We ran a mean-field microkinetic model on rev-vdW-DF2 (worse than guessing on published processes) on the thermal ALD process for CoSi with Co(CO)₃(NO) as the first precursor and SiH₄ as the second reactant on Co- and Si-co-terminated CoSi(100) (doses: 10 Pa for 2 s then 100 Pa for 10 s, with 5 s purges) (remark: this model missed its lab check; growth from the precursor alone may be false; the model has no sink for the precursor's carbon, so any that stays limits growth; saturation is unsure, as dense layers rebuild the surface; unlimited, CVD-like growth from an endless supply of gas, off the film's composition, with solid SiO2 favoured; the amount may depend on the film's assumed reach; the precursor alone deposits more if its residues can form a compound) and found that its net Co growth per cycle (400 °C) is 9.5 atoms/nm² and its net Si growth per cycle (400 °C) is 19 atoms/nm².
When the thermal ALD cycle Co(CH₂CHCH₂)(CO)₃ → purge → SiH₃Cl → purge for CoSi₂ on the Si-terminated (111) surface of CoSi₂ (doses: 10 Pa for 2 s then 100 Pa for 10 s, with 5 s purges) is calculated with a mean-field microkinetic model on optB88-vdW//rev-vdW-DF2 (worse than guessing on published processes) (remark: this model missed its lab check; growth from the precursor alone may be false; the model has no sink for the precursor's carbon, so any that stays limits growth; some by-products' volatility is assumed; saturation is unsure, as dense layers rebuild the surface; self-limited growth, with solid C favoured), the net Co growth per cycle (300 °C) is 0.76 atoms/nm² and the net Si growth per cycle (300 °C) is 1.5 atoms/nm².